Computed values

We ran r2SCAN on a Zr-on-Al substitution complexed with a Be-on-Al substitution in AlN (charge state +1, C1 symmetry) and found that its mean separation of the defect's beryllium atom from 3 neighbouring nitrogen atoms is 1.707 Å and its total magnetic moment (spin contribution) is 1 Bohr magnetons.